LiNa₂K₃PoO₆ [Cc, no. 9] was studied in r²SCAN, where its average QTAIM charge of K equals 0.83 e, its average QTAIM charge of Na equals 0.86 e, its average QTAIM charge of Li equals 0.88 e, its average QTAIM charge of Po equals 2.89 e and its average QTAIM charge of O equals -1.33 e. Ag₃CuPd₄ [I4/mmm, no. 139] was studied in r²SCAN, where its average QTAIM charge of Pd equals -0.16 e, its average QTAIM charge of Cu equals 0.28 e and its average QTAIM charge of Ag equals 0.12 e. Within r²SCAN, Au₄MgCa₂Ba [R-3m, no. 166] is found to have an average QTAIM charge of Ba of 1.29 e, an average QTAIM charge of Ca of 1.38 e, an average QTAIM charge of Mg of 1.51 e and an average QTAIM charge of Au of -1.39 e. Within r²SCAN, Mg₂BiLi₃O₆ [C2/m, no. 12] is found to have an average QTAIM charge of Li of 0.91 e, an average QTAIM charge of Bi of 2.52 e, an average QTAIM charge of Mg of 1.74 e and an average QTAIM charge of O of -1.46 e.